DFT results

crystal  case  theory  remark  A$_{iso}$(⁸⁹Y) [MHz]  ⁸⁹Y uniaxial hyperfine constant (A∥ − a$_{iso}$)/2 [MHz]
cubic Y$_{2}$O$_{3}$  Al at the Y position ($\mathrm{Al_{Y}}$), charge +2, spin 1, on the Y site with 6 O at a mean 2.28 Å, about C2 symmetry, nucleus: Y with 6 O at 2.21 to 2.37 Å, 2.32 Å from the atom with the most spin, mean of 2 alike  HSE  the isotropic part lacks core polarization  2.94  -0.06
m-HfO$_{2}$  defect pair of Nb at the Hf position and Y at the Hf position ($\mathrm{Nb_{Hf}}$–$\mathrm{Y_{Hf}}$), charge +1, spin 1/2, about C1 symmetry, nucleus: Y with 7 O at 2.16 to 2.37 Å, part of the defect, 2.37 Å from the atom with the most spin  PBEsol on HSE06 geometries  the isotropic part lacks core polarization  2.13  -0.04